Zn<sub>2</sub>SSe in P-4m2 ((001) in-plane biaxial strain of -3%, no out-of-plane cell relaxation) was studied in Stillinger-Weber (force field), where its strain energy E<sub>s</sub> equals 23.88 meV atom⁻¹ and its average in-plane stress (tensile positive) equals -6.652 GPa.
HfPtSi in F-43m (+1.5% biaxial strain in the (111) plane) was studied in RPBE, where its strain energy E<sub>s</sub> equals 7.316 meV atom⁻¹ and its average in-plane stress (tensile positive) equals 4.009 GPa.